Computed values

formula, symmetry, theory, remark, bulk elastic modulus [GPa]
Ru2Cu7PtAl4, Amm2, MACE-MPA-0 (machine-learned potential), -, 138
ZnSr2O3, #71, MACE-MPA-0 (machine-learned potential), -, 95
NbMoC2, P-62m, r2SCAN, -, 317
Ag2Ca3Ge4, #12, MACE-MPA-0 (machine-learned potential), -, 52
PdTl2Br6, Fm-3m, PET-MAD-S 1.6 (machine-learned potential), -, 18
CrAs2, Cmc21, PET-OMat-S (machine-learned potential), -, 123
Ni3PdFe, #2, PBEsol, -, 215
MgZnPt6, Fm-3m, PET-OMat-S (machine-learned potential), -, 188
Pd8Ta, #139, PBEsol, -, 216
Cu5Rh3, #65, SevenNet-l3i5 (machine-learned potential), -, 158
Ni3Pd2Fe2Mn3, #99, PET-OMat-S (machine-learned potential), -, 151
Rh2Ti2Y, #139, PBEsol, -, 137
SrSiVBiO8, #143, PET-OMAD-S (machine-learned potential), doubtful: the cell is unstable against strain in DFT, 47
Ca10N4Se3S, P1, SevenNet-0 (machine-learned potential), -, 56
Ni2ScP2, #139, PBEsol, -, 175
AlTlPo2, #140, r2SCAN, -, 24
Al4InP4As, #44, PBEsol, -, 80
CsKSr2STe2, Cm, r2SCAN, -, 18
TlAgO2, #166, SevenNet-l3i5 (machine-learned potential), -, 93
Ga4NAs2Sb, #121, PBEsol, -, 81
Ir3Mn3Zr3Si2Ge, #44, SevenNet-l3i5 (machine-learned potential), -, 182
CaSrGe4O10, #1, rigid-ion Morse (force field), doubtful, 138
NbZr3Hf, #2, PBEsol, -, 106
Cd4MgSeTe4, #8, PET-OMat-S+D3(BJ) (machine-learned potential), -, 41
K4ICl3, #221, PBEsol, -, 16
delafossite CuInO2, R-3m, optPBE-vdW, -, 119
ULa3As4, #221, r2SCAN, -, 69
Sn2Ge3Te5, #160, rVV10, -, 33
Ga3NiSr, #107, HSE06, -, 68
La4RuAu, C2/c, PET-OMAD-S (machine-learned potential), -, 40
Ag3TaSSe3, R3m, PBEsol, -, 27
Ta2TiZr3Ge4, #38, PBEsol, -, 160